We ran LAK on Hf2SnSiO8 (space group I-4m2) (-4.5% biaxial strain in the (110) plane) and found that its effective mass of electrons is 0.59 m0.
When Zn6Te5O (space group P31m, no. 157) is calculated with mBJ, the effective mass of electrons is 0.19 m0.
When ordered LiTa0.5Nb0.5O3 (space group Amm2, no. 38) (under biaxial strain of +4.5% in the (100) plane) is calculated with DFT (PBE) (remark: doubtful), the effective mass of electrons is 2.96 m0.
When Sn2AsF (space group Pmn21) is calculated with DFT (PBEsol) (remark: doubtful: the gap is so narrow that the bands may be inverted), the effective mass of electrons is 0.22 m0.
When ordered GaP0.6As0.4 (space group R3m, no. 160) (-4.5% strain along [1-100], no Poisson relaxation) is calculated with vdW-DF2, the effective mass of electrons is 0.17 m0.
When MgCdGeSiO6 (space group R3) (+3% biaxial strain in the (0001) plane, other dimensions held) is calculated with r2SCAN meta-GGA, the effective mass of electrons is 0.30 m0.
We ran revPBE on a sheet of BiCl3 (+1.6% uniaxial strain in its plane, at right angles to a shortest lattice vector, other dimensions held) and found that its effective mass of electrons is 0.86 m0.
When Pb6SeS5 (space group C2/m, no. 12) (under biaxial strain of -1.5% in the (010) plane) is calculated with DFT (PBE) (remark: doubtful), the effective mass of electrons is 0.15 m0.
When Cs2FI (space group R-3m) is calculated with vdW-DF-cx, the effective mass of electrons is 0.39 m0.
When GeSSe (space group Pc) is calculated with DFT (PBEsol), the effective mass of electrons is 0.66 m0.
When ordered W0.75Mo0.25Se1.5Te0.5 (space group Pmm2, no. 25) (uniaxial strain ∥ [001]: -1%) is calculated with DFT-LDA (remark: doubtful: the k-points may have missed a band edge, or a crossing of bands), the effective mass of electrons is 0.61 m0.
We ran GLLB-SC on ZrTiO4 (space group Cm) (-1.6% uniaxial strain along [010]) (remark: doubtful) and found that its effective mass of electrons is 5.52 m0.